Calculated properties

Formula  Symmetry  Case  Method  Result
(010)-oriented ordered Cd<sub>0.8</sub>Zn<sub>0.2</sub>S<sub>0.6</sub>Se<sub>0.4</sub> surface  Cm, No. 8  8.2-Å-thick slab  PBEsol  E<sub>surf</sub> 0.37 J m⁻²
LaOH  R-3m, No. 166  neutral V<sub>H</sub>, calculated in a cell of 24 atoms  MVS  net magnetic moment of the simulation cell (spin only) 1 Bohr magnetons; largest atomic spin magnetic moment 0.070 Bohr magnetons